crystal; symmetry; case; functional; remark; result
[Sc(C₆H₅O₇)(H₂O)₄] in water; -; "distorted pentagonal bipyramidal, singlet, ligand bound by 1 alcohol O and 2 carboxyl O, protonated at carboxyl O; ligand, in any protonation state: citrate"; ωB97M-V/SMD//B3LYP-D4 with no outer waters; -; "HOMO eigenvalue -9.557 eV; LUMO energy (may be a diffuse state) 0.488 eV; solvation energy from a continuum solvent model -354.1 kJ/mol; magnitude of the dipole moment 27.58 D"
hydroxylated bixbyite Y₂O₃(111) with 3.1 bridging OH/nm²; -; reaction O-H* + ZnEt2 → O-ZnEt* + C2H6 (first ligand exchange), 1.94 nm² cell; r²SCAN+rVV10; this method missed its lab check on barriers; "surface reaction barrier from the adsorbed reactant, E_act 1.06 eV; TS energy vs. separated reactants -0.39 eV; backward barrier from the adsorbed products 1.12 eV; overall reaction barrier, maximum energy rise from any state to a subsequent state, including product desorption 1.06 eV"
wurtzite GaN; P63mc; Ce on Ga's site, charge +1, no free-carrier scattering, averaged over directions; HSE06 (partly with r²SCAN force constants) + T-matrix and Boltzmann transport; "the same calculation in r2SCAN missed its lab check on dopants that give free carriers; the defect's scattering is probably a little low"; "300 K lattice thermal conductivity at a defect density of 1E17 cm-3 237 W m⁻¹ K⁻¹; lattice thermal conductivity at 300 K for a defect concentration of 1 × 10¹⁸ cm⁻³ 226 W m⁻¹ K⁻¹; 300 K lattice thermal conductivity at a defect density of 1E19 cm-3 182 W m⁻¹ K⁻¹; κL at 300 K with 1 × 10²⁰ defects/cm³ 92.6 W m⁻¹ K⁻¹; κ_lat(300 K) at a defect concentration of 1×10²¹ cm⁻³ 28.4 W m⁻¹ K⁻¹"
niobium (110) surface, bare before adsorption, with 4.3 × 10¹⁴ Br atoms/cm² adsorbed; -; removal of one surface atom as Nb(g), 0.92 nm² cell; rev-vdW-DF2//r²SCAN+rVV10; "not checked against measurements; an upper bound"; removal energy at the easiest site found, with any ligands taken from the surface 8.56 eV
the reaction 3/7 Mo5Si3(s) + Si3H8(g) → 15/7 MoSi2(s) + 4 H2(g); -; -; RPBE//rev-vdW-DF2; not checked against measurements; "ΔE_rxn (electronic) -1.88 eV; reaction Gibbs energy at 200 °C with all gaseous species at partial pressures of 1 bar -3.23 eV; reaction Gibbs energy at 300 °C with all gaseous species at partial pressures of 1 bar -3.48 eV; reaction Gibbs energy at 400 °C with all gaseous species at partial pressures of 1 bar -3.73 eV"
polar orthorhombic (Pca21) HfO2 with Gd on 6.25% of the cation sites and compensating vacancies on 1.56% of the O sites; -; (111) film at -2% biaxial strain, one quasi-random Hf30Gd2O63 cell, uniform polarization reversal with the polar and spacer layers swapping roles; DFT (LDA); not checked against measurements; "barrier height for polarization switching 54.5 meV per formula unit; energy difference between the reversed and initial states at fixed dopant positions 20.7 meV per formula unit; ferroelectric polarization Ps along c, half of the total reversal 2P_s 55.6 μC/cm²"
Ba₄Ti₃O₁₀ in the Ruddlesden-Popper structure; -; (001) film at +2% biaxial strain, space group Fmm2, the ideal Ruddlesden-Popper cell's axes a ≤ b; PBEsol on r²SCAN+rVV10 geometries; not checked against measurements; "mean Born dynamical charge of oxygen in the a direction -2.75 e; mean O BEC along b -2.75 e; average c-axis Born charge of oxygen -2.90 e"
amorphous In-Ga oxide (In:Ga = 1:5); -; "O atom (bonded to 3 Ga; 3.99 Å from the defect) at interstitial H (charge -1; as a hydroxyl; nearest metals Ga at 2.4 Å, Ga at 2.6 Å, Ga at 2.7 Å, Ga at 2.7 Å and Ga at 2.8 Å)"; DFT (r2SCAN); "not checked against measurements; a learned potential made the glass; metals trap two of the electrons, and in HSE06 such forms are almost never as stable as charge +1; without the cell's charged background, about 0.2 eV higher per unit of positive charge; with the core hole its sign may differ"; "O 1s binding energy shift in the initial-state approximation, relative to the O mean in the pristine film 0.22 eV; initial-state ΔBE(O 1s) vs. the same atom without the defect 0.17 eV"
gas-phase insertion pathway from RhCl(PF₃)₂ + SiCl₂ to Rh(SiCl₃)(PF₃)₂; -; -; r²SCAN-D4//ωB97X-D3(BJ); "the same calculation in ωB97M-V missed its lab check on transition metals' reaction enthalpies; the bond is only partly broken in the product"; ΔH_rxn at 298 K -235.0 kJ/mol
ZrHfO₄; Pc; Al_Zr–F_O center, an ordered alloy, in its lowest form at each charge; DD-r²SCAN; "the supercell may bias an open shell's anisotropy; not checked against measurements"; "algebraically smallest eigenvalue of Pij, the elastic dipole tensor, in the -1 charge state with EF at the valence-band edge (positive if the crystal expands) -5.2 eV; intermediate principal component of the defect elastic dipole in charge state -1, Fermi energy at the valence-band maximum, positive for a defect that expands the host -0.2 eV; elastic dipole tensor, max. principal value (q = -1, EF at VBM, > 0 for expansion) 5.3 eV"
hydroxylated α-Al₂O₃(0001) with 15.3 bridging OH per nm²; -; reaction O-H* + B(OEt)3 → O-B(OEt)2* + EtOH (first ligand exchange), 1.37 nm² cell; transition-state theory on HSE06-D3(BJ)//r²SCAN+rVV10; "r2SCAN+rVV10 missed its lab check on barriers; the products lie above the transition state"; "common logarithm of the rate coefficient in s⁻¹ for reaction from the adsorbed state at T = 100 °C 6.7; common logarithm of the rate coefficient in s⁻¹ for reaction from the adsorbed state at T = 200 °C 7.9; common logarithm of the rate coefficient in s⁻¹ for reaction from the adsorbed state at T = 300 °C 8.7; common logarithm of the rate coefficient in s⁻¹ for reaction from the adsorbed state at T = 400 °C 9.3"
zinc-blende ZnSe; -; V_Zn center, net spin 0 μB at charge 0 and 1 μB at charge -1, in a metastable form at charge -1; HISS; -; "configuration coordinate displacement ΔQ for the 0/-1 transition 13.52 amu^½ Å; largest atomic displacement between the 0 and -1 charge states 0.95 Å"
Ti; P6₃/mmc; Clᵢ center, most stable site, Cl next to 6 Ti, Cl taken from Cl2 gas; RPBE on rescaled r²SCAN geometries; not checked against measurements; "solution energy E_sol excluding zero-point energy -0.01 eV; ZPE-corrected solution energy (ZPE from r2SCAN) 0.04 eV"
a-Al₂O₃-coated a-InGa₃Zn₂O₈; -; "Al atom (bonded to 4 O at 1.74 to 1.83 Å; 2.7 Å from the defect's centre; 2.7 Å into the amorphous Al2O3 from the interface) at an O vacancy with added 2 H (charge +4; 0.4 Å into the amorphous Al2O3 from the interface) in a stack"; HSE06 ΔSCF; "atoms' shifts narrowly missed their lab check; one small model of the interface; includes a wider rearrangement of the stack; an unsure alignment; the passivant doesn't stay bonded at the defect; the frozen core made Al's shifts 12% off in test molecules"; Al 2p core-electron binding energy shift (ΔCEBE), zeroed at the interior average of the amorphous Al₂O₃ film without the defect 1.45 eV
one Fe atom on a free-standing 1H-MoSe₂ sheet with a MoSe3 vacancy complex cut from the top side, three Se neighbours of the missing Mo being absent; -; -; rev-vdW-DF2 on r²SCAN+rVV10 geometries; "not checked against measurements; leaving the opening costs more"; "activation energy for passing through the sheet from above, starting from the landing site 0.31 eV; through-sheet diffusion barrier from below, starting at the landing site 0.14 eV"
amorphous SiO₂ with 4.1 F atoms/nm²; -; "surface F atom (bonded to Si, and to Al of the adsorbate; 0.5 Å below the adsorbate-free surface's top heavy atom) beside intact adsorbed AlMe2Cl, coverage 0.69 per nm²"; r²SCAN+rVV10; "one small patch, and a learned potential made the glass; the surface is metastable, as it has a lower form; at best metastable, as a reacted form is lower"; "bond distance R(F–Si) 1.60 Å; r(F_surf–Al_ads) 2.13 Å"
diffusion of the pair of substitutional Si and a vacancy on Al sites along the Σ5 (310)[001] symmetric tilt grain boundary in θ-CuAl2; -; -; DFT (r2SCAN); not checked against measurements; "migration energy along [001] 1.29 eV; migration energy along [13̄0] 1.68 eV; migration barrier along the easiest direction, referenced to bulk 0.53 eV; migration barrier in the easiest direction minus the bulk's, plus the segregation energy -0.48 eV"
substrate-free HfO₂ film 8 cation layers thick, cut parallel to the (201) plane of the antipolar Pbca crystal; -; indexed on a 10.0 × 5.2 × 5.0 Å cell, with 3 H2O taken up on each face per 74 Å² cell; r²SCAN+rVV10; "not checked against measurements; sensitive to the arrangement of H"; "percent change in the distance between cation planes 1 and 2 with respect to the bulk (counting from the side with the higher vacuum level) -6.3 %; percent change in the distance between cation planes 2 and 3 with respect to the bulk (counting from the side with the higher vacuum level) 3.4 %; percent change in the distance between cation planes 3 and 4 with respect to the bulk (counting from the side with the higher vacuum level) -1.1 %; percent change in the distance between cation planes 4 and 5 with respect to the bulk (counting from the side with the higher vacuum level) 0.8 %; percent change in the distance between cation planes 5 and 6 with respect to the bulk (counting from the side with the higher vacuum level) -1.0 %; percent change in the distance between cation planes 6 and 7 with respect to the bulk (counting from the side with the higher vacuum level) 3.2 %"
amorphous In-Ga-Zn oxide (In:Ga:Zn = 4:1:1); -; "Ga atom (neighbours O at 1.80, 1.83 and 1.90 Å; H at 1.69 Å; nearest metal Zn at 2.87 Å; 1.6 Å from the defect) at an O vacancy holding one H (charge +1; as H on metal; the missing O was bonded to 2 In, 1 Ga and 1 Zn; nearest metals Ga at 1.6 Å, Zn at 2.1 Å, In at 2.4 Å, In at 2.5 Å and Ga at 3.2 Å)"; DFT (r2SCAN); "not checked against measurements; a learned potential made the glass; without the cell's charged background, about 0.2 eV higher per unit of positive charge; with the core hole its sign may differ"; "Ga 1s binding energy shift in the initial-state approximation, relative to the Ga mean in the pristine film 0.24 eV; initial-state ΔBE(Ga 1s) vs. the same atom without the defect 0.31 eV"
reaction MoCp(CO)2(NO)* → MoCp(CO)(NO)* + CO* on Mo(321) precovered with 10.8 NH per nm²; -; 1.67 nm² cell; harmonic transition-state theory on RPBE//rev-vdW-DF2; "the surface itself rearranges; an adsorbed state may be short-lived; it may split as it lands; the saddle has no imaginary mode on a rigid slab; an earlier saddle may be higher; may be too fast, as any rise to the separated fragments isn't counted"; "log10 of the forward rate coefficient in s⁻¹ at 200 °C -5.0; log10 of the forward rate coefficient in s⁻¹ at 300 °C -2.4; log10 of the forward rate coefficient in s⁻¹ at 400 °C -0.5"
V_O + 2 H near the a-Al₂O₃/a-SiO₂ interface; -; 2.6 Å into the amorphous Al2O3 from interface 1; hybrid DFT (HSE06); "one site in one model; not checked against measurements"; binding energy of 2 H atoms relative to separate interstitials 2.1 Å into amorphous Al₂O₃ (positive if bound), Fermi level at the amorphous Al₂O₃ conduction-band edge -0.46 eV
4H-SiC; -; Re_Si center, 4H polytype, charge +1, spin 1, on the quasi-cubic site of Si, about C3v symmetry, nucleus: Re with 4 C at 1.97 to 1.99 Å, part of the defect and with the most spin; r²SCAN on HSE06 geometries; "transition-metal guests' couplings missed their lab check; the orbital term is left out, and may be large"; anisotropic ¹⁸⁷Re hyperfine constant b (A∥ = a + 2b) 14.6 MHz
gas-phase addition Mo((CH3)3CN)2Cl2 + NH3 → Mo((CH3)3CNH)((CH3)3CN)(NH2)Cl2; -; -; ωB97X-D3(BJ); -; "activation entropy at 298 K and 1 bar relative to the separated reactants on the singlet surface -166.2 J/(mol K); ZPVE term in the enthalpy barrier for the singlet channel with respect to infinitely separated reactants -0.7 kJ/mol"
substitutional B at a Si dangling-bond site with two C and one N back bonds near the nitrided SiO₂/4H-SiC(112̄0) interface; -; 0.7 Å into the 4H-SiC from interface 2; hybrid DFT (HSE06); "one site in one model; shallow levels aren't counted"; stable charge state across the 4H-SiC band gap 0.00 e
monoclinic ZrO₂; P2₁/c; Ga_Zr–Fᵢ center, charge -1, spin 1/2, about C1 symmetry, nucleus: Zr with 8 O at 2.05 to 2.36 Å, 2.22 Å from the atom with the most spin; PBEsol on HSE06 geometries; this charge is never the stable one; "⁹¹Zr quadrupole coupling constant CQ 23.2 MHz; ∫(ρ↑ − ρ↓) dV over the atom's Voronoi cell -0.012 electrons"
freestanding monolayer 2H-WS₂ with CF at the S site; -; -; dielectric-dependent range-separated hybrid r²SCAN; such values missed their lab check; "E(−1/0) - E_VBM 1.00 eV; E_CBM - E(−1/0) 1.93 eV; Fermi-level position of the 0/-1 charge-state transition, with the vacuum level as zero -5.43 eV"
interstitial H in amorphous In-Sn-Zn oxide (In:Sn:Zn = 4:1:1); -; 18 sampled sites that can trap electrons, Fermi level at the conduction band minimum; DFT (r2SCAN); "a learned potential made the glass; not checked against measurements"; sites stable in the +1 charge state, as a share of all sites 100 %
amorphous multicomponent oxide with In, Ga and Zn cations in a mole ratio of 2:3:1; -; O atom (of those within 4 Å) whose 1s level changes most at an O vacancy (charge +2); LAK ΔSCF on r²SCAN geometries; "not checked against measurements; a learned potential made the glass; without the cell's charged background, about 0.2 eV higher per unit of positive charge; some sites include a lasting rearrangement of the glass"; ΔEB(O 1s) relative to the O average in the defect-free film (mean of the 4 sites coordinated to 1 In, 2 Ga and 1 Zn) 0.37 eV
a bilayer of H-WSTe (Te-W-S from the bottom) on H-WSTe (S-W-Te from the bottom) in AbA BcB stacking; -; sites lettered from the bottom, anions in capitals; r²SCAN+rVV10; not checked against measurements; "VBM at Γ relative to the vacuum level above -5.878 eV; layer-resolved VBM weight (layer 1, numbered bottom to top) 43 %; layer-resolved VBM weight (layer 2, numbered bottom to top) 57 %; vacuum-aligned CBM at fractional position 0.59 along Γ→K (top-side vacuum reference) -4.677 eV; share of the CBM partial charge density in layer 1 from the bottom 57 %; share of the CBM partial charge density in layer 2 from the bottom 43 %"
anatase TiO₂(001) hydroxylated to 4.7 terminal OH groups/nm²; -; S atom (bonded to H and C, and to Ti of the surface) of intact adsorbed MeSH, coverage 0.78 per nm²; r²SCAN on r²SCAN+rVV10 geometries; the real surface's full reconstruction is left out; "ground-state q_Bader(S) 0.11 e; S Bader charge (core-hole state, incl. hole charge) -0.02 e; Bader electrons gained by the adsorbate upon core-hole creation (overestimates the charge transfer) 0.20"
Ge-I; -; vanadium interstitial, at the measured lattice, charge +2, spin 3/2, about Td symmetry, nucleus: Ge with 4 Ge at 2.44 to 2.52 Å and 1 V at 2.58 Å, 2.58 Å from the atom with the most spin, mean of 4 alike; DD-PBE0 on HSE06 geometries; -; ∫(ρ↑ − ρ↓) dV over the atom's Voronoi cell 0.020 electrons
MoSi₂; P6₂22; C40 structure; RPBE; treated as a metal, though r2SCAN gives it a small gap; "a-axis lattice constant 4.630 Å; cell length c 6.634 Å"